Simulation summary

Sc₂RuPt in P4/mmm, +3% (100) biaxial strain; DFT (PBEsol); atomic volume 17.1 A^3/atom
WCu4Al3 in I4/mmm; DFT-LDA; atomic volume 12.7 A^3/atom